DFT results

Mo-substitutional W in freestanding ML 2H-MoSe₂ | rev-vdW-DF2 (remark: a lower bound, as the guest's own compounds aren't counted; not checked against measurements) | E_f (q = 0, Mo-rich, μ_W = μ(bcc W)): 0.35 eV | E_f (q = 0, Se-rich, μ_W = μ(bcc W)): -1.50 eV
S-substitutional Se in freestanding ML 2H-WS₂ | r2SCAN+rVV10 (remark: a lower bound, as the guest's own compounds aren't counted; not checked against measurements) | zero-charge defect formation energy, tungsten-rich growth conditions, solid Se as reference phase: -0.81 eV | zero-charge defect formation energy, sulfur-rich growth conditions, solid Se as reference phase: 0.46 eV
Cl adatom on free-standing penta-PdSe₂ monolayer | rev-vdW-DF2 (remark: not checked against measurements) | zero-charge defect formation energy, Cl₂ gas reservoir: -0.20 eV
Pt monovacancy in a freestanding 1T-phase PtS₂ monolayer | HSE06 (remark: a hybrid suits the metal reservoir poorly; not checked against measurements) | ΔHf(q = 0) vs fcc Pt: 4.44 eV | E_form of the neutral defect, Pt-rich: 4.44 eV | E_form of the neutral defect, S-rich: 3.01 eV